Simulation summary

ZnS (P6_3mc, #186) ([1-100]–[0001] shear strain: +3.38%) was studied in GGA-PBE, where its mean electron mass equals 0.17 electron masses. Measurements on unstrained ZnS (hexagonal (C6v)) find an electron mass of 0.28 m_e (single crystal).